formula; case; theory; remark; net magnetic moment (spin only) in charge state +4 [μ_B]
O vacancy decorated with 2 H atoms near the (001) interface of monoclinic HfO2 on amorphous SiO2; interface 2, 0.5 Å deep in the monoclinic HfO2; hybrid DFT (HSE06); "one site in one model; the passivant doesn't stay bonded at the defect"; 0.00